{"compound": "Ca2EuN4U", "space_group": "I4/mmm, No. 139", "method": "r²SCAN", "volume [Å^3/atom]": 15.2}
{"compound": "CoAl(BO3)2", "space_group": "R-3", "method": "r²SCAN", "mass per unit volume [g/cm^3]": 4.29, "cohesive energy Ec [eV per atom]": 6.19}
{"compound": "Be2CaO3", "space_group": "Cmc2_1, No. 36", "method": "r²SCAN", "ΔHf [eV per atom]": -3.01}
{"compound": "CsUO3Cl", "space_group": "C2/m", "method": "r²SCAN", "calculated direct gap Eg^dir [eV]": 2.10}
{"compound": "SSeV", "space_group": "P6_3mc, No. 186", "method": "r2SCAN+rVV10", "incompressibility [GPa]": 46}
{"compound": "F4YbZn", "space_group": "I4_1/a, No. 88", "method": "r²SCAN", "volume [Å^3/atom]": 13.2}
{"compound": "Y2MgCo2", "space_group": "P4/mbm", "method": "r²SCAN", "maximum atomic magnetic moment μ_max [Bohr magnetons]": 1.51, "magnetization [T]": 0.00, "abs((N_↑ − N_↓)/(N_↑ + N_↓)) at EF [%]": 0.0, "energy of the lowest non-ferromagnetic order relative to the ferromagnetic state [meV per magnetic atom]": -12.6}
{"compound": "2H-strontium nickelate", "method": "G0W0 with the Bethe-Salpeter equation (from r2SCAN)", "lowest direct exciton energy (G0W0+BSE) [eV]": 1.68, "binding energy of the lowest-lying singlet exciton with one-shot GW energies [eV]": 1.30}